First-principles data

RPBE gives Ti in P6_3/mmc (tensile axis ∥ [0001], all other σ_ij = 0) (remark: in r2SCAN the structure is unstable, or nearly so, even before it's strained; sensitive to the electronic smearing) a true tensile stress at 15% strain of 14.2 GPa, a true tensile stress at 17.5% strain of 14.8 GPa, a true tensile stress at 20% strain of 15.7 GPa, a true tensile stress at 22.5% strain of 16.8 GPa, a true tensile stress at 25% strain of 18.0 GPa and a true tensile stress at 27.5% strain of 19.1 GPa. DFT (r2SCAN) predicts that an ordered alloy with Ge on 1 of 8 Al sites in AlN in P63mc (wurtzite structure, neutral Al7GeN8 cell of symmetry P3m1, in tension along [0001], other stresses relaxed) (remark: run without spin, though a magnetic state lies lower at the highest stress) has a true tensile stress at 13.8% strain of 31.1 GPa, a true tensile stress at 14.4% strain of 30.9 GPa and a true tensile stress at 14.7% strain of 26.7 GPa. DFT (PBEsol) gives a periodically ordered alloy containing 1 Sn_Si per 16 Si lattice sites in Si in Fd-3m (Si15Sn (F-43m), uncharged cell, stretched in the [111] direction with all other strains free to relax) a true tensile stress at 15% strain of 17.7 GPa, a true tensile stress at 17.5% strain of 18.2 GPa, a true tensile stress at 20% strain of 17.8 GPa and a true tensile stress at 22.5% strain of 16.4 GPa. DFT (r2SCAN) gives AuAl2 in Fm-3m (fluorite structure, uniaxial tension along [110], all other stress components relaxed) a true tensile stress at 1% strain of 1.27 GPa, a true tensile stress at 2.5% strain of 3.45 GPa, a true tensile stress at 5% strain of 7.14 GPa, a true tensile stress at 7.5% strain of 10.7 GPa, a true tensile stress at 10% strain of 13.7 GPa and a true tensile stress at 12.5% strain of 15.3 GPa. DFT (r2SCAN) gives Ga2O3 in C2/m (β-gallia-type structure, axes b < c < a, β = 104°, in tension along [10-1], other stresses relaxed) a true tensile stress at 1% strain of 2.00 GPa, a true tensile stress at 2.5% strain of 5.10 GPa, a true tensile stress at 5% strain of 9.49 GPa, a true tensile stress at 7.5% strain of 13.4 GPa and a true tensile stress at 8.8% strain of 14.7 GPa. RPBE predicts that Ru in P63/mmc (in uniaxial strain normal to (0001), lateral lattice held) has a true tensile stress at 1.2% strain of 6.91 GPa, a true tensile stress at 3% strain of 16.1 GPa and a true tensile stress at 6% strain of 28.5 GPa. DFT (PBEsol) gives CdTe in F-43m (tensile axis ∥ [110], all other σ_ij = 0) a true tensile stress at 15% strain of 4.45 GPa, a true tensile stress at 17.5% strain of 4.79 GPa, a true tensile stress at 20% strain of 4.93 GPa, a true tensile stress at 21.4% strain of 4.92 GPa, a true tensile stress at 22.5% strain of 4.90 GPa and a true tensile stress at 23.8% strain of 4.83 GPa. DFT (PBEsol) predicts that NiSi in Pnma (MnP-type structure, axes b < a < c, in uniaxial strain normal to (100), lateral lattice held) (remark: not well converged with the k-mesh, so an early peak may not be real) has a true tensile stress at 18% strain of 28.6 GPa, a true tensile stress at 21% strain of 30.1 GPa, a true tensile stress at 24% strain of 30.2 GPa and a true tensile stress at 27% strain of 29.5 GPa. DFT (PBEsol) predicts that TiN in Fm-3m (tensile axis ∥ [110], all other σ_ij = 0) (remark: past the first instability in r2SCAN) has a true tensile stress at 15% strain of 46.7 GPa, a true tensile stress at 17.5% strain of 50.2 GPa, a true tensile stress at 20% strain of 52.9 GPa, a true tensile stress at 22.5% strain of 54.7 GPa, a true tensile stress at 25% strain of 56.2 GPa and a true tensile stress at 27.5% strain of 57.4 GPa. DFT (PBEsol) predicts that TaN in Fm-3m (tensile axis ∥ [111], all other σ_ij = 0) (remark: in r2SCAN the structure is unstable, or nearly so, even before it's strained) has a true tensile stress at 1% strain of 1.56 GPa, a true tensile stress at 2.5% strain of 3.95 GPa, a true tensile stress at 5% strain of 8.25 GPa, a true tensile stress at 7.5% strain of 12.2 GPa, a true tensile stress at 10% strain of 14.9 GPa and a true tensile stress at 12.5% strain of 17.1 GPa. RPBE predicts that C in Fd-3m (under uniaxial strain perpendicular to (100), in-plane lattice parameters fixed) has a true tensile stress at 18% strain of 143.8 GPa, a true tensile stress at 21% strain of 160.3 GPa, a true tensile stress at 24% strain of 175.0 GPa, a true tensile stress at 27% strain of 187.8 GPa and a true tensile stress at 30% strain of 198.8 GPa. DFT (r2SCAN) predicts that GaAs in F-43m (tensile axis ∥ [100], all other σ_ij = 0) has a true tensile stress at 30% strain of 20.9 GPa, a true tensile stress at 32.5% strain of 21.0 GPa and a true tensile stress at 35% strain of 20.4 GPa. DFT (r2SCAN) gives Ta in Im-3m (constant hydrostatic P = 4 GPa, tension ∥ [100], other σ_ij relaxed, σ and ε referenced to the state under P alone) a true tensile stress at 15% strain of 14.5 GPa, a true tensile stress at 16.5% strain of 14.8 GPa, a true tensile stress at 17.5% strain of 14.7 GPa, a true tensile stress at 18.1% strain of 14.3 GPa, a true tensile stress at 18.8% strain of 13.8 GPa and a true tensile stress at 20% strain of 13.0 GPa. RPBE gives CoSi2 in Fm-3m (fluorite structure, [111] tension at a constant hydrostatic pressure of 8 GPa, other stress components relaxed, stress and strain relative to the hydrostatic state) (remark: past the first instability in r2SCAN) a true tensile stress at 25% strain of 33.6 GPa, a true tensile stress at 27.5% strain of 35.2 GPa, a true tensile stress at 30% strain of 35.8 GPa, a true tensile stress at 32.5% strain of 35.5 GPa and a true tensile stress at 35% strain of 34.1 GPa. DFT (r2SCAN) predicts that an ordered alloy with Be on 1 of 8 Ga sites in GaN in P63mc (wurtzite structure, neutral Ga7BeN8 cell of symmetry P3m1, in tension along [0001], other stresses relaxed) has a true tensile stress at 1% strain of 3.27 GPa, a true tensile stress at 2.5% strain of 8.27 GPa, a true tensile stress at 5% strain of 16.2 GPa, a true tensile stress at 7.5% strain of 23.4 GPa, a true tensile stress at 8.8% strain of 25.6 GPa and a true tensile stress at 9.4% strain of 26.0 GPa. DFT (r2SCAN) gives Mo in Im-3m (constant hydrostatic P = 4 GPa, tension ∥ [111], other σ_ij relaxed, σ and ε referenced to the state under P alone) a true tensile stress at 15% strain of 26.3 GPa, a true tensile stress at 17.5% strain of 29.3 GPa, a true tensile stress at 20% strain of 31.7 GPa, a true tensile stress at 22.5% strain of 33.5 GPa, a true tensile stress at 25% strain of 33.9 GPa and a true tensile stress at 27.5% strain of 33.0 GPa. DFT (PBEsol) gives Ge in Fd-3m (tensile axis ∥ [111], all other σ_ij = 0) a true tensile stress at 15% strain of 13.2 GPa, a true tensile stress at 17.5% strain of 13.6 GPa, a true tensile stress at 18.7% strain of 13.7 GPa, a true tensile stress at 20% strain of 13.6 GPa and a true tensile stress at 22.5% strain of 13.3 GPa. DFT (r2SCAN) predicts that RuAl in Pm-3m (tensile axis ∥ [221], all other σ_ij = 0) (remark: run without spin, though a magnetic state lies lower at the highest stress) has a true tensile stress at 1% strain of 3.10 GPa, a true tensile stress at 2.5% strain of 7.34 GPa, a true tensile stress at 5% strain of 13.4 GPa, a true tensile stress at 7.5% strain of 18.2 GPa, a true tensile stress at 10% strain of 21.9 GPa and a true tensile stress at 12.5% strain of 24.5 GPa. RPBE gives InP in F-43m (tensile axis ∥ [211], all other σ_ij = 0) a true tensile stress at 15% strain of 9.30 GPa, a true tensile stress at 17.5% strain of 9.59 GPa, a true tensile stress at 18.8% strain of 9.50 GPa and a true tensile stress at 20% strain of 9.19 GPa. RPBE gives Cu in Fm-3m (under uniaxial strain perpendicular to (100), in-plane lattice parameters fixed) (remark: past the first instability in r2SCAN) a true tensile stress at 18% strain of 17.5 GPa, a true tensile stress at 21% strain of 18.8 GPa, a true tensile stress at 24% strain of 19.7 GPa, a true tensile stress at 27% strain of 20.3 GPa, a true tensile stress at 30% strain of 20.6 GPa and a true tensile stress at 33% strain of 20.7 GPa. RPBE predicts that NiAl in Pm-3m (constant hydrostatic P = 8 GPa, tension ∥ [100], other σ_ij relaxed, σ and ε referenced to the state under P alone) (remark: past the first instability in r2SCAN) has a true tensile stress at 40% strain of 32.6 GPa, a true tensile stress at 42.5% strain of 35.3 GPa, a true tensile stress at 45% strain of 37.7 GPa, a true tensile stress at 47.5% strain of 39.8 GPa, a true tensile stress at 50% strain of 41.5 GPa and a true tensile stress at 52.5% strain of 42.9 GPa.